{"formula": "a free-standing (111) film of 6 cation layers cut from polar orthorhombic (Pca21) HfO2", "case": "polar axis c, 1×2 cell, with 2 × (OH⁻ added on the positive face and H⁺ added on the negative face), doped with 2 La for Hf and 1 O vacancy per 90 Å² cell, dopants in the outermost cation layer at the polarization's positive face", "xc": "r2SCAN on r2SCAN+rVV10 geometries", "remark": "not checked against measurements", "solution energy (taking up hexagonal La2O3 and giving off monoclinic HfO2) [eV per La]": -1.576}